MgLaPd<sub>2</sub>Ge<sub>2</sub>, (10-10)-oriented film, about 8 Å thick (on the ordered crystal's own axes) by rev-vdW-DF2 -> WF 4.6 eV
Sc3PtGa2Al3 (P-62m), (10-10) surface, 17.3 Å film by r²SCAN -> WF 3.8 eV
V2CGe (P63/mmc), (11-20) surface, 7.4 Å film by r2SCAN+D3(BJ)-ATM -> WF 4.2 eV
(1 0 0) IrCu<sub>8</sub> surface (I4/mmm), 7.6 Å film by optB86b-vdW -> WF 4.7 eV
Mg2PtAg3O6, (010) film, about 14 Å thick ({11-20} on the underlying hexagonal axes), with Ca for the outermost Mg by GGA-PBEsol -> WF 3.7 eV
(1 1 0) W<sub>5</sub>As<sub>4</sub> surface (I4/m), 6.8 Å film by r2SCAN+SOC -> WF 4.1 eV
WPd<sub>3</sub>, (100)-oriented film, about 9 Å thick ({0001} on the underlying hexagonal axes), with Ni for the outermost Pd by HSE12s -> WF 4.9 eV
Hf3Si2, (101) film, about 8 Å thick, with Ta for the outermost Hf by HSE -> WF 4.0 eV
(11-20) GaAl<sub>5</sub> surface (P-6m2), 4.3 Å film by GGA-PBEsol (remark: doubtful) -> WF 4.2 eV
(1 1 0) Au<sub>2</sub>Cu<sub>3</sub> surface (Immm), 8.6 Å film by GGA-PBEsol -> WF 5.1 eV
(0 0 1) MnGa<sub>12</sub> surface (Im-3), 7.5 Å film by r²SCAN (remark: doubtful) -> WF 4.1 eV
Eu5Pd2 (C2/c), (001) surface, 3.8 Å film by r²SCAN -> WF 2.5 eV
(1 0 1) Mo<sub>2</sub>Ni surface (I4/mcm), 5.5 Å film by r²SCAN -> WF 4.5 eV
(0 0 1) MgPd<sub>2</sub> surface (Pnma), 8.1 Å film by GGA-PBEsol -> WF 4.1 eV
(1 1 0) Mg<sub>3</sub>TaPd<sub>4</sub> surface (P4/mmm), 8.3 Å film by GGA-PBEsol -> WF 4.2 eV
(0001) La<sub>2</sub>Pd<sub>6</sub>P surface (R-3m), 17.0 Å film by HSE -> WF 4.1 eV
(0 1 0) VNiSi surface (Pnma), 3.5 Å film by r²SCAN (remark: doubtful) -> WF 4.6 eV
(10-10) TaIrCo surface (P6<sub>3</sub>/mmc), 7.3 Å film by N12 -> WF 3.5 eV
(0 1 0) ordered Ba<sub>0.5</sub>Sr<sub>0.5</sub>Ge surface (Pmc2<sub>1</sub>), 12.5 Å film by r²SCAN -> WF 2.5 eV
(0 0 1) Nb<sub>8</sub>Fe surface (Fmmm), 13.6 Å film by r²SCAN -> WF 4.6 eV
(1 0 0) La<sub>2</sub>AlSi surface (P2<sub>1</sub>/m), 11.7 Å film by OFR2 -> WF 3.5 eV
TaSn2SSe5 (Cm), sheet, 2 layers by rev-vdW-DF2 -> WF 5.5 eV
(1 1 0) MoIr<sub>3</sub>Al<sub>2</sub> surface (P4/mmm), 4.1 Å film by HSE -> WF 4.9 eV
(1 0 0) TiNi<sub>4</sub>Cu<sub>3</sub> surface (I4/mmm), 5.5 Å film by r²SCAN -> WF 4.6 eV